Compound & Case & Theory & Remark & Result \\
\hline
SrTiO$_{3}$ in the perovskite structure with 1 In and 1 F substituting for Ti and O, respectively, per 4 f.u. & space group P1, fully optimized lattice, most stable atomic arrangement found & GGA-PBEsol & not checked against measurements & computed bandgap energy 2.21 eV \\
loss of H from cyclo[CH$_{2}$CHCHCHCHCH](a) to yield C$_{6}$H$_{6}$(a) + H(a) on Rh(111) & - & optB88-vdW//rev-vdW-DF2 & the same calculation in rev-vdW-DF2 missed its lab check & energy barrier for the surface reaction from the adsorbed initial state 0.43 eV \\
gaseous CH2=CF & name: 1-fluorovinyl radical & ωB97M-V//ωB97X-D3(BJ) & not checked against measurements; spin-contaminated & ionization energy without geometry relaxation 10.37 eV \\
a-In–Ga–Zn–O with cation ratio In:Ga:Zn = 2:1:1 & O atom (bonded to 2 In and 1 Ga; 3.79 Å from the defect) at an O vacancy holding one H (charge -1; as H on metal; the missing O was bonded to 1 Ga and 2 Zn; nearest metals Zn at 1.6 Å, Ga at 1.6 Å, Zn at 2.2 Å, Zn at 2.6 Å and In at 3.3 Å) & LAK on r²SCAN geometries & such values missed their lab check; a learned potential made the glass; the structure isn't a minimum in HSE06; it may ionize in a larger cell; metals trap two of the electrons, and in HSE06 such forms are almost never as stable as charge +1 & nuclear quadrupole coupling constant C_Q of ¹⁷O 4.55 MHz \\
hydroxylated low-cristobalite SiO$_{2}$(101) with 4.9 non-geminal silanols per nm² & etch step (*O)SiF3 + H2O(g) → *OH + SiF3(OH)(g) (H2O breaking the last Si-O back bond; once the site has reacted with 2 HF), 1.63 nm² supercell & ωB97M-V//r²SCAN+rVV10 & not checked against measurements & adsorption energy of the unreacted molecule (negative = exothermic) -0.63 eV; ΔE$_{rxn}$ (separated reactants → separated products) 0.21 eV; reaction energy before product desorption, relative to the separated reactants -0.27 eV; energy change on desorption of the gaseous product 0.47 eV \\
a-Si$_{3}$N$_{4}$ with 4.3 NH$_{2}$/nm² and 4.3 NH/nm² & reaction [C2F3O2]* + Hf(NMe2)4 → NMe2* + [C2F3O2]Hf(NMe2)3 (Hf(NMe2)4 = tetrakis(dimethylamido)hafnium) at a full inhibitor layer of CF3COOH (bound by CF3COOH + NH2* → C2O2F3* + NH3; 3.4 per nm²), less one molecule per cell,, surface cell area 1.16 nm² & r²SCAN+rVV10 & an unconfirmed saddle; one patch of a glass that a learned potential made; the slab has a lower form & reacting Hf-O distance at the transition state 3.62 Å; reacting N-Si distance at the transition state 2.71 Å; reacting Hf-N distance at the transition state 2.19 Å; reacting O-Si distance at the transition state 1.77 Å \\
Si & substitutional Sc atom (ScSi), overall spin moment 0 μB when the defect charge is +1, 1 μB when it is 0, metastable arrangement when it is +1 & HISS & this method missed its lab check & (+1/0) charge transition level above the VBM 0.05 eV; (+1/0) charge transition level below the CBM 1.37 eV \\
gaseous InF3(SMe2)⁺ & doublet, in loosely held pieces, cation of: (dimethyl sulfide)trifluoroindium & ωB97X-D3(BJ) & - & net atomic charge of indium in the Hirshfeld scheme 1.03 e; minimum Hirshfeld charge on a single F atom -0.31 e; highest Hirshfeld charge on any F atom -0.28 e; Hirshfeld spin population on the In atom 0.01; min. Hirshfeld spin on one F atom 0.00; maximum Hirshfeld spin population on a single F atom 0.06 \\
bond scission in CH$_{3}$NH* to give CH$_{3}$* and NH* on the N-terminated ε-TaN(10$\bar{1}$1) slab & - & RPBE//rev-vdW-DF2 & - & energy barrier for the surface reaction from the adsorbed initial state 1.39 eV \\
interstitial F at the (011) twin boundary in MnP-type NiSi & 1.51 solute atoms per nm² & GGA-PBEsol & not checked against measurements & ΔE$_{seg}$, most stable site, referenced to the like site in bulk NiSi (negative for binding) -0.45 eV \\
gas-phase reaction Bi(OH)2 → Bi(OH) + OH & - & r²SCAN-D4//PBE0-D3(BJ) & not checked against measurements & BDE_298 256.7 kJ/mol \\
O-site N dopant in amorphous InGaZnO (In/Ga/Zn = 2/3/1) & O site, original bond lengths Ga–O 1.91 Å, Zn–O 1.95 and 1.98 Å, In–O 2.20 Å, E$_{F}$ at the CBM, referenced to ½N$_{2}$ and ½O$_{2}$ & HSE06 hybrid DFT & a learned potential made the glass; not checked against measurements, and a related check on crystals missed; one site in one model; includes a lasting rearrangement of the glass & formation energy of the defect in the +1 charge state 5.50 eV \\